{"compound": "GeBiSbS4", "system": "2D slab", "method": "DFT-r2SCAN", "remark": "doubtful", "CBM depth below vacuum [eV]": 5.90}
{"compound": "ZnCl2", "system": "2D slab", "method": "DFT-PBEsol", "CBM depth below vacuum [eV]": 3.08}
{"compound": "Sn5CdO6", "system": "2D slab", "method": "DFT (LDA)", "remark": "doubtful", "CBM depth below vacuum [eV]": 3.63}
{"compound": "InSe", "system": "2D slab, uniaxial strain εxx = +0.8%, x ∥ shortest lattice vector", "method": "DFT-r2SCAN", "CBM depth below vacuum [eV]": 4.31}
{"compound": "ordered W0.5Mo0.5O3", "system": "2D slab, +0.8% in-plane biaxial strain", "method": "DFT (LDA)", "remark": "doubtful", "CBM depth below vacuum [eV]": 6.89}
{"compound": "Sb2SeS2", "system": "2D slab", "method": "DFT-PBEsol", "CBM depth below vacuum [eV]": 4.37}
{"compound": "InTe", "system": "2D slab, keeping the InSe lattice", "method": "DFT (LDA)", "CBM depth below vacuum [eV]": 3.90}
{"compound": "AgSb2BiSe6", "system": "2D slab", "method": "DFT (LDA)", "remark": "doubtful", "CBM depth below vacuum [eV]": 5.05}
{"compound": "ZrSSe", "system": "sheet", "method": "r2SCAN+rVV10", "remark": "doubtful", "CBM depth below vacuum [eV]": 5.65}
{"compound": "ordered PbS0.5Se0.5", "system": "2D slab, +0.8% in-plane biaxial strain", "method": "HSEsol", "remark": "doubtful", "CBM depth below vacuum [eV]": 2.90}
{"compound": "VCl3", "system": "2D slab", "method": "HSEsol", "remark": "doubtful: this k-mesh is coarse for a metal", "CBM depth below vacuum [eV]": 5.38}
{"compound": "GaB3N2P2", "system": "2D slab, uniaxial strain εyy = -2%, y in-plane and ⊥ shortest lattice vector", "method": "DFT-PBEsol", "CBM depth below vacuum [eV]": 3.70}